First-principles data

- Zn6S3Se2Te in P31m: Stillinger-Weber (force field) volume 22.4 Å³/atom